DFT results

compound; symmetry; functional; result
triclinic Na2CaFeCl6; P1, #1; r2SCAN+U; "electron DOS mass m_de 8.6 m₀; effective density of states for electrons at T = 300 K 6.4e+20 per cm³; splitting between the lowest CB and the next like-spin CB 0.04 eV; energy separation to the opposite-spin conduction band minimum 1.38 eV; effective mass of a hole (m*_h) 20 m₀; hole DOS effective mass 14 m₀"
tetragonal HgCd3Te4; P-4m2, #115; r2SCAN+rVV10; "electron DOS mass m_de 0.066 m₀; effective density of states for electrons at T = 300 K 4.2e+17 per cm³; gap to the next-higher conduction band 1.77 eV; effective mass of a hole (m*_h) 0.56 m₀; hole DOS effective mass 1.4 m₀; N_V (300 K) 4.4e+19 per cm³"
orthorhombic Sr(VO)2(PO4)2; Fdd2, #43; r2SCAN+U; "electron DOS mass m_de 8.4 m₀; effective density of states for electrons at T = 300 K 6.1e+20 per cm³; splitting between the lowest CB and the next like-spin CB 0.00 eV; energy separation to the opposite-spin conduction band minimum 0.83 eV; effective mass of a hole (m*_h) 5.3 m₀; hole DOS effective mass 3.2 m₀"
Mn3B7O13Br; F-43c; r2SCAN+U; "electron DOS mass m_de 1.3 m₀; effective density of states for electrons at T = 300 K 3.6e+19 per cm³; splitting between the lowest CB and the next like-spin CB 0.20 eV; effective mass of a hole (m*_h) 29 m₀; hole DOS effective mass 18 m₀; N_V (300 K) 1.9e+21 per cm³"
tetragonal C14H12O8Zn2; I41/a, #88; r2SCAN+rVV10; "electron DOS mass m_de 4.5 m₀; effective density of states for electrons at T = 300 K 2.4e+20 per cm³; gap to the next-higher conduction band 0.00 eV; effective mass of a hole (m*_h) 4.2 m₀; hole DOS effective mass 7.4 m₀; N_V (300 K) 5e+20 per cm³"
RaBe2Si2O7; Pmn21; r²SCAN; "electron DOS mass m_de 0.41 m₀; effective density of states for electrons at T = 300 K 6.5e+18 per cm³; gap to the next-higher conduction band 1.22 eV; effective mass of a hole (m*_h) 7.8 m₀; hole DOS effective mass 15 m₀; N_V (300 K) 1.4e+21 per cm³"
monoclinic C16H12N8PdPtS4; C2/m, #12; r2SCAN+rVV10; "electron DOS mass m_de 6.9 m₀; effective density of states for electrons at T = 300 K 4.5e+20 per cm³; gap to the next-higher conduction band 0.05 eV; effective mass of a hole (m*_h) 6.1 m₀; hole DOS effective mass 6.8 m₀; N_V (300 K) 4.5e+20 per cm³"
hexagonal LaSF; P63/mmc, #194; r²SCAN; "electron DOS mass m_de 3.0 m₀; effective density of states for electrons at T = 300 K 1.3e+20 per cm³; gap to the next-higher conduction band 0.00 eV; effective mass of a hole (m*_h) 1.4 m₀; hole DOS effective mass 4.7 m₀; N_V (300 K) 2.6e+20 per cm³"
orthorhombic BaTeF6; Fdd2, #43; r²SCAN; "electron DOS mass m_de 5.4 m₀; effective density of states for electrons at T = 300 K 3.1e+20 per cm³; gap to the next-higher conduction band 0.03 eV; effective mass of a hole (m*_h) 12 m₀; hole DOS effective mass 13 m₀; N_V (300 K) 1.2e+21 per cm³"
monoclinic CsSrMnS4; P21/m, #11; r2SCAN+rVV10; "electron DOS mass m_de 1.0 m₀; effective density of states for electrons at T = 300 K 2.7e+19 per cm³; splitting between the lowest CB and the next like-spin CB 0.19 eV; energy separation to the opposite-spin conduction band minimum 0.85 eV; effective mass of a hole (m*_h) 1.4 m₀; hole DOS effective mass 1.8 m₀"
trigonal LiZnCrF6; P-31c, #163; r2SCAN+U; "electron DOS mass m_de 7.2 m₀; effective density of states for electrons at T = 300 K 4.9e+20 per cm³; splitting between the lowest CB and the next like-spin CB 0.03 eV; energy separation to the opposite-spin conduction band minimum 0.87 eV; effective mass of a hole (m*_h) 21 m₀; hole DOS effective mass 22 m₀"
triclinic C24H36N2O6; P-1, #2; r2SCAN+rVV10; "electron DOS mass m_de 5.3 m₀; effective density of states for electrons at T = 300 K 3.1e+20 per cm³; gap to the next-higher conduction band 0.00 eV; effective mass of a hole (m*_h) 7.1 m₀; hole DOS effective mass 9.6 m₀; N_V (300 K) 7.5e+20 per cm³"
monoclinic K2NaNpSe4; P2/m, #10; r2SCAN+rVV10; "electron DOS mass m_de 4.6 m₀; effective density of states for electrons at T = 300 K 2.5e+20 per cm³; splitting between the lowest CB and the next like-spin CB 0.06 eV; effective mass of a hole (m*_h) 5.3 m₀; hole DOS effective mass 6.2 m₀; N_V (300 K) 3.9e+20 per cm³"
tetragonal MnTh2N4; I4/mmm, #139; r²SCAN; "electron DOS mass m_de 0.39 m₀; effective density of states for electrons at T = 300 K 6e+18 per cm³; splitting between the lowest CB and the next like-spin CB 0.75 eV; effective mass of a hole (m*_h) 0.49 m₀; hole DOS effective mass 2.9 m₀; N_V (300 K) 1.2e+20 per cm³"
monoclinic BiCrF5; C2/c, #15; r2SCAN+U; "electron DOS mass m_de 3.6 m₀; effective density of states for electrons at T = 300 K 1.7e+20 per cm³; splitting between the lowest CB and the next like-spin CB 0.08 eV; effective mass of a hole (m*_h) 12 m₀; hole DOS effective mass 11 m₀; N_V (300 K) 8.9e+20 per cm³"
LiCa2PuS4; P2/m; r²SCAN; "electron DOS mass m_de 11 m₀; effective density of states for electrons at T = 300 K 8.6e+20 per cm³; splitting between the lowest CB and the next like-spin CB 0.24 eV; energy separation to the opposite-spin conduction band minimum 0.51 eV; effective mass of a hole (m*_h) 1.9 m₀; hole DOS effective mass 1.0 m₀"